Computed values

Calculations on orthorhombic AlGeLi₃O₅ in Pna2₁, orthorhombic with DFT-r2SCAN yield a shear modulus of 51.8 GPa, a Young modulus of 129 GPa, a lateral contraction ratio ν of 0.25, a ρ of 3.22 g/cm3, a bulk modulus of elasticity of 85.2 GPa and a universal anisotropy of 0.05. Calculations on monoclinic Ba₂PdSn₂ in C2/m, monoclinic with DFT-r2SCAN yield a shear modulus of 13.8 GPa, a Young modulus of 36.7 GPa, a lateral contraction ratio ν of 0.33, a ρ of 6.22 g/cm3, a bulk modulus of elasticity of 36.3 GPa and a universal anisotropy of 1.0. With DFT-r2SCAN, we obtain for orthorhombic InMg₂Ru in Imm2, orthorhombic a shear modulus of 58.4 GPa, a Young modulus of 143 GPa, a lateral contraction ratio ν of 0.23, a ρ of 6.27 g/cm3, a bulk modulus of elasticity of 86.7 GPa and a universal anisotropy of 2.0. With DFT-r2SCAN, we obtain for Cr2Pd6Au in Fmmm a shear modulus of 56.8 GPa, a Young modulus of 153 GPa, a lateral contraction ratio ν of 0.34, a ρ of 11.5 g/cm3, a bulk modulus of elasticity of 164 GPa and a universal anisotropy of 1.2. Calculations on monoclinic F₇PtY in P2₁/c, monoclinic with DFT-r2SCAN yield a shear modulus of 32.6 GPa, a Young modulus of 82.1 GPa, a lateral contraction ratio ν of 0.26, a ρ of 5.51 g/cm3, a bulk modulus of elasticity of 54.6 GPa and a universal anisotropy of 2.3. Calculations on tetragonal InPtTi₂ in P4/mmm, tetragonal with DFT-r2SCAN yield a shear modulus of 56.4 GPa, a Young modulus of 150 GPa, a lateral contraction ratio ν of 0.33, a ρ of 9.84 g/cm3, a bulk modulus of elasticity of 148 GPa and a universal anisotropy of 1.9. With DFT-r2SCAN, we obtain for full-Heusler GaHfPd₂ a shear modulus of 14.1 GPa, a Young modulus of 41.2 GPa, a lateral contraction ratio ν of 0.46, a ρ of 11.8 g/cm3, a bulk modulus of elasticity of 169 GPa and a universal anisotropy of 2.2. Calculations on monoclinic Ag₂Se₄Sn₃ in C2/m, monoclinic with r2SCAN+rVV10 yield a shear modulus of 20.5 GPa, a Young modulus of 52.9 GPa, a lateral contraction ratio ν of 0.29, a ρ of 6.64 g/cm3, a bulk modulus of elasticity of 40.3 GPa and a universal anisotropy of 2.3.